tetragonal Ti3Cu2 in #139 by r2SCAN -> elongation of the equilibrium shape 1.04, flatness of the equilibrium shape 1, share of the equilibrium shape on its main form of face 28 %, mean surface energy of the equilibrium shape 2.011 J/m², formation energy of a 5 nm particle 0.162 eV per atom, sphericity of the equilibrium shape 0.95
orthorhombic Sc2AuAl3 in #25 by r2SCAN+rVV10 -> elongation of the equilibrium shape 1.02, flatness of the equilibrium shape 1.19, share of the equilibrium shape on its main form of face 40 %, mean surface energy of the equilibrium shape 1.585 J/m², formation energy of a 5 nm particle -0.402 eV per atom, sphericity of the equilibrium shape 0.95
hexagonal Ta4GaC3 in #194 by r2SCAN -> elongation of the equilibrium shape 1.09, flatness of the equilibrium shape 1, share of the equilibrium shape on its main form of face 38 %, mean surface energy of the equilibrium shape 2.44 J/m², formation energy of a 5 nm particle -0.413 eV per atom, sphericity of the equilibrium shape 0.94
monoclinic barium metasilicate in #15 by r2SCAN -> elongation of the equilibrium shape 1.43, flatness of the equilibrium shape 1.08, share of the equilibrium shape on its main form of face 28 %, mean surface energy of the equilibrium shape 0.663 J/m², formation energy of a 5 nm particle -3.147 eV per atom, sphericity of the equilibrium shape 0.89